Within a learned potential, on a structure that the potential relaxed and DFT didn't, tetragonal KBiTi2O6 (P4/mmm) is found to have a mean atomic volume of the structure optimised with a machine-learned potential and not with DFT of 11.66 Å³ per atom, a ΔEf with both energy and relaxation from an ML potential instead of DFT of -2.564 eV per atom and a ML-potential decomposition energy (negative if stable, structure relaxed by the potential and not by DFT) of 69 meV atom⁻¹.

Within DFT (r2SCAN), rhombohedral NaY2Hf4C2N5 (R-3m) is found to have a net magnetization of 0.00 μB per atom.

orthorhombic Sc2TeSe2 (Immm) was studied in r2SCAN+rVV10, where its formation enthalpy equals -1.76 eV per atom.

Experimentally, ZrSiO4 (I41/amd) has a band gap of 6.5 eV (body-centred tetragonal, approximate experimental value). Within DD-r2SCANH with spin-orbit coupling, ZrSiO4 (I41/amd) is found to have a calculated bandgap energy of 7.71 eV.

tetragonal Ba2CaSb2 (I-42d) was studied in r2SCAN+rVV10, where its density ρ equals 4.67 g/cm3, its ΔE vs. competing phases equals 67 meV atom⁻¹ and its cohesion energy equals 3.66 eV per atom.

TiGe3O8 (Cmmm) (temperature: 300) was studied in Boltzmann equation in r2SCAN, where its lattice thermal conductivity (κxx + κyy + κzz)/3 at 300 K (r2SCAN, BTE) equals 23.64 W/mK, its r2SCAN phonon thermal conductivity κph in the direction of poorest heat conduction at 300 K equals 20.7 W/mK, its ratio of κL in the most conductive direction to that in the least conductive at 300 K (Boltzmann transport, r²SCAN) equals 1.42, its mean ratio of phonon line width to phonon frequency at 300 K (DFT-BTE, r2SCAN) equals 1.41 % and its ratio of coherence conductivity κc to total lattice thermal conductivity κL at 300 K (BTE with the r2SCAN functional) equals 2.67 %.

rhombohedral Ni5GeO8 (R-3m) was studied in r2SCAN+U, where its density ρ equals 5.86 g/cm3, its ΔE vs. competing phases equals 83 meV atom⁻¹ and its DOS at EF equals 0.24 per eV per atom.

MgAuGa (P-62m) was studied in r2SCAN+rVV10, where its net magnetization equals 0.00 μB per atom.

InAlTe2ICl (P3m1) was studied in r2SCAN+rVV10, where its bulk modulus K equals 19 GPa.

Ca2(O2)F2 (P21/m) was studied in hybrid DFT (HSE06), where its calculated smallest valence-to-conduction band separation at the same k-point equals 5.61 eV.

Within r2SCAN+rVV10, orthorhombic Rb2Tl2HgMn5Te8 (P2_12_12) is found to have a modulus of rigidity of 10 GPa and a Young's modulus of 27 GPa.

Within isotropic Eliashberg theory in r2SCAN, trigonal NbBe2C2 (P-3m1) (spin-orbit: if heavy) is found to have a Tc from the isotropic Eliashberg equations using r2SCAN with any SOC correction applied of 5.6 K.

The (01-12) facet of rhombohedral Na4F (R-3m) was studied in DFT (r2SCAN), where its γ_surf equals 0.22 J/m^2.

orthorhombic La2BiTe3 (Pccm) was studied in r2SCAN+rVV10, where its net magnetization equals 0.00 μB per atom.

rhombohedral Fe5TiO8 (R-3m) was studied in DFT (r2SCAN), where its net magnetization equals 0.17 μB per atom.

tetragonal CaHgTi2O6 (P4_22_12) was studied in DFT (r2SCAN), where its atomic volume equals 11.3 Å³ per atom.